DFT results

Q: What does r2SCAN on HSE06 geometries give for Sc on La's site in hexagonal La2O3 (P-3m1) (charge +1, spin 1/2, about Cs symmetry, nucleus: La with 7 O at 2.30 to 2.74 Å, 2.74 Å from the atom with the most spin) (remark: the isotropic part lacks core polarization)?
A: The isotropic hyperfine constant a_iso of ¹³⁹La is -11.0 MHz and the axial component T of the ¹³⁹La A-tensor (A∥ = a_iso + 2T) is 20.2 MHz.

Q: What does LAK on r2SCAN geometries give for an O atom (bonded to 3 Ga; 3.92 Å from the defect) at interstitial H (charge +1; as a hydroxyl; nearest metals Ga at 2.3 Å, Ga at 2.3 Å, Ga at 2.5 Å, Ga at 3.3 Å and Ga at 3.3 Å) in a-GaZnO (Ga:Zn = 5:1) (remark: such values missed their lab check; a learned potential made the glass)?
A: The ¹⁷O quadrupole coupling C_Q (eQV_zz/h) is 4.25 MHz.

Q: What does r2SCAN give for vacancy-assisted Cu migration in Al₂Pt (Fm-3m) (substitutional on the Al site, paired with an Al vacancy, chemical potentials limited by the elemental phases or spontaneous vacancy formation, competing compounds neglected) (remark: this method missed its lab check; diffusion in real samples may be far faster)?
A: The activation energy of diffusion with equilibrium vacancies, Pt-rich is 1.97 eV and the activation energy of diffusion with equilibrium vacancies, Al-rich is 3.42 eV.

Task: estimate the r2SCAN on r2SCAN+rVV10 geometries result for a free-standing (-111) film of 6 cation layers cut from monoclinic (P21/c) HfO2 (with 2 H2O taken up on each face, doped with 1 Ti for Hf per 44 Å² cell, dopants in the middle layers) (remark: not checked against measurements; sensitive to the arrangement of H).
Answer: abs. change in face-to-face E_vac offset (doped vs. undoped) 0.10 eV

Q: What does r2SCAN give for N migration by the interstitial mechanism in θ-Al2O3 (C2/m) (path: the lowest for long-range travel along one line, charge -1) (remark: not checked against measurements)?
A: The Em is 0.92 eV, the pressure derivative of the migration barrier, dE_m/dP is -1.4 Å^3, the biaxial strain sensitivity of the activation energy for migration, (001) plane, tension positive is 72 meV/% and the strain derivative of the migration barrier for uniaxial stress along [100] (tensile strain positive) is 54 meV/%.

Q: What does r2SCAN give for a nearest-neighbor V_O–Li_Ga pair in monoclinic Ga₂O₃ (CN(O site) = 3 Ga at 1.91 Å on average, CN(Ga site) = 6 O at 2.00 Å on average, total moment 1 μ_B in the -1 charge state and 0 μ_B in the -2 charge state, using the metastable structure of the -2 charge state) (remark: one charge is never the lowest (negative U); the host also self-traps holes; such energies were too low in their lab check)?
A: The vertical photoluminescence energy for hole capture at charge -2 is 0.97 eV.

Q: What does rev-vdW-DF2 give for a single Pd-for-Si substitution 5.4 Å under the terminating Sc plane of ScSi(010) (b > a > c) (remark: this method missed its lab check on pure metals; run without spin, though it may be magnetic)?
A: The substitutional formation energy E_form (Pd supplied by solid palladium, Si removed to solid silicon) is 0.52 eV.

Q: What does r2SCAN give for Al-site vanadium in AlOs (Pm-3m)?
A: The QTAIM atomic charge q(V) is 1.32 e, the magnetic moment on the V atom is 0 μB, the V_rel is 0.1 Å^3, the shortest V-Os interatomic distance is 2.59 Å and the shortest V-Al interatomic distance is 3.00 Å.